DFT results

[r2SCAN meta-GGA] perovskite KTO, +1.8% shear strain between [001] and [110]: mean distance to the nearest neighbour = 2.156 Å, shortest distance from Ta to its first shell of neighbours = 1.994 Å, longest distance from Ta to its first shell of neighbours = 1.996 Å
[HSE06 hybrid DFT] MgSc2N (space group R-3m): theoretical band gap = 0.0 eV